We ran r2SCAN+rVV10 on originally adsorbate-free β-Si3N4(10-10) following uptake of 13.6 H atoms nm⁻² (periodic surface cell, 1.32 nm² in area) (remark: a rebuilt layer, which a real surface needn't reach; from a provisional projection) and found that its mean ICOHP of the intact Si–N back bonds before modification, for surface Si bonded to 1 H of the added atoms is -8.71 eV and its post-modification mean ICOHP of surviving back bonds to N at surface Si bonded to 1 added H is -7.89 eV.